First-principles data

- Si-I, Bi–S complex (Bi_Si–S_Si), charge +1, atom: Si with 1 S at 2.30 Å and 3 Si at 2.34 to 2.37 Å, 2.3 Å from the defect: PBEsol ΔSCF on r2SCAN geometries (remark: such values missed their lab check; one k-point can split like atoms by about 0.3 eV; the frozen core may make Si's shifts 10 to 20% too large) Si 2p core-level shift relative to the perfect crystal 1.02 eV
- amorphous InGaZnO4 (cooled at 3 K/ps), O atom (bonded to 3 In and 1 Ga; 3.34 Å from the defect) at interstitial H (charge +1; as a hydroxyl; nearest metals Zn at 2.4 Å, Zn at 2.5 Å, In at 2.6 Å, In at 2.8 Å and Ga at 3.3 Å): HSE06 on r2SCAN geometries (remark: such values missed their lab check; a learned potential made the glass) ¹⁷O C_Q 3.02 MHz
- silyl-transfer reaction MoCl5 + SiH4 → Mo(SiH3)Cl4 + HCl in the gas phase: PW6B95-D3(BJ)//ωB97X-D3(BJ) (remark: not checked against measurements) ΔrH(298 K) 31.4 kJ mol⁻¹
- AlN (wurtzite), Ga content 8.33% and Y content 8.33% of cation sites, stress-free, Al40Ga4Y4N48 SQS supercell, one configuration: r²SCAN (remark: the same calculation in HSE06 missed its lab check) theoretical band gap (counting any defect levels) 3.90 eV
- a-HfO2 (6.7 OH/nm²), MoO2Cl2 adsorbed on a full inhibitor layer of butanethiol (bound by BuSH + OH* → C4H9S* + H2O; 3.3 per nm²), less one molecule per cell,, 1.19 nm² supercell, gas pressure 10 Pa: transition-state theory on optB88-vdW//r2SCAN+rVV10 (remark: not checked against measurements; one patch of a glass that a learned potential made; with estimated vibrations) log10 of the equilibrium site occupancy (fraction of sites) by the intact molecule at 400 °C, neglecting reactions -5.1
- pristine Mo(110) surface, reaction Cl* + SiMe3* → SiMe3Cl (ligand's removal by a reducing agent's fragment; following SiMe3Cl → SiMe3* + Cl*; the grafted Si is bonded to three Mo of the surface), periodic surface cell, 1.12 nm²: rev-vdW-DF2//r2SCAN+rVV10 (remark: not checked against measurements) forward reaction barrier, Ea,fwd 2.13 eV, reverse activation barrier measured from the adsorbed final state 0.44 eV, energetic span δE, max(Ej − Ei) with state j after state i, desorption included 2.35 eV
- CO adsorbate on a hydroxylated In2O3(111) surface (bixbyite structure) with a bridging OH coverage of 3.4 per nm², coverage 0.56 per nm², reacted: CHO2 (with OH from the surface, on In): HSE06-D3//r2SCAN+rVV10 (remark: not checked against measurements; other products may be lower) reaction energy for chemisorption from the gas, with reaction at the surface (negative = exothermic) -0.64 eV
- WSi2 [I4/mmm], suspended 0.46 nm diameter [100]-oriented nanowire, 4 atoms/cell, cell formula W2Si2: RPBE on rescaled r2SCAN geometries (remark: not checked against measurements; the relaxation wasn't fully converged) energy ΔE above the bulk crystal at T = 0 K with W metal as the reservoir for atoms in excess of stoichiometry 1.796 eV/atom, 0 K surface excess energy per nominal area with a metallic W reservoir for off-stoichiometric atoms 2.42 J/m2
- adsorbate-free W(110), C atom (bonded to 3 H and Si; one of 3 alike) of intact adsorbed SiMe3(OMe), coverage = 0.88/nm2: r2SCAN on r2SCAN+rVV10 geometries Bader atomic charge q(C) in the electronic ground state -0.72 e, CLS_max − CLS_min for C 1s over like atoms (initial state) 0.21 eV
- dehydrated a-SiO2 (strained, exposed Si sites, 1.4 free OH nm⁻²), surface Si atom (bonded to 4 O; 2.3 Å below the adsorbate-free surface's top heavy atom) beside intact adsorbed TaCl5, coverage = 0.69/nm2: HSE06 ΔSCF on r2SCAN+rVV10 geometries (remark: its lab check passed, but had no case like this; one small patch, and a learned potential made the glass; the surface is metastable, as it has a lower form; at best metastable, as a reacted form is lower; a bond of the surface opens) Si 2p3/2 binding energy (referenced to the vacuum level of the adsorbate-free surface, calibrated to one measured line) 109.62 eV, ΔEB(Si 2p3/2) relative to the substrate line 0.77 eV
- the reaction Ru(CH3NC(CH3)NCH2)* → Ru* + CH3NC(CH3)NCH2* on Ru(10-11): optB88-vdW//rev-vdW-DF2 (remark: the same calculation in rev-vdW-DF2 missed its lab check; an earlier saddle may be higher) forward activation barrier from the adsorbed reactant 0.47 eV
- thermal ALD of rhodium on Rh(111) with RhH(PF3)4 as the precursor, followed by O3 and then H2, doses: 10 Pa for 2 s then 100 Pa for 10 s then 100 Pa for 10 s, with 5 s purges: a mean-field microkinetic model on optB88-vdW//rev-vdW-DF2 (worse than guessing on published processes) (remark: this model missed its lab check; unlimited, CVD-like growth from an endless supply of gas, with solid Rh2P favoured; the precursor alone deposits more if its residues can form a compound) net Rh GPC at 200 °C 76 atoms/nm²